First-principles data

Crystal  Symmetry  System  Theory  Ionization potential [eV]
CaLaPS  R3m  (101̄7)-oriented surface, terminated by half a plane of S, with Ca beneath, from the bulk band edges  DFT-HSE06  4.83
Ba₃TiO₅  I4/mcm  (101)-oriented surface, terminated by half a plane of O, with O and Ba beneath, from the bulk band edges  DFT-HSE06  4.96
Ba₂Cu₂O₃  C2/m  (100)-oriented surface, O-terminated, with Ba beneath, from the bulk band edges  DFT-r2SCAN  3.53
CaAlSiO4F  C2/c  (110) surface, ending in Ca over O, from the bulk band edges  DFT-r2SCAN  4.62